Calculated properties

* Sb_As at the Pd(001)/GaAs(001) interface, 1.56·10¹⁴ at./cm²: HSE06 (remark: a coarse k-mesh; an idealized interface; the same calculation in r2SCAN failed its lab check on Si and Ge) n-type SBH modulation by the interfacial dopant, relative to the undoped contact 0.02 eV
* Al in place of Si at the interface of Ti5Si3(0001) on Si(111), 0.49×10¹⁴ per cm²: r2SCAN (remark: another sort of site lies lower; an idealized interface; this method failed its lab check) n-type SBH modulation by the interfacial dopant, relative to the undoped contact 0.02 eV
* As in place of Si at the interface of WSi2(110) on Si(111), 0.49×10¹⁴ per cm²: r2SCAN (remark: an idealized interface; this method failed its lab check) n-type SBH modulation by the interfacial dopant, relative to the undoped contact -0.12 eV
* Sb_Si substitutional impurity at the MoSi2(001)∥Si(110) interface, 1.59·10¹⁴ at./cm²: r2SCAN (remark: an idealized interface; this method failed its lab check) n-type SBH modulation by the interfacial dopant, relative to the undoped contact -0.17 eV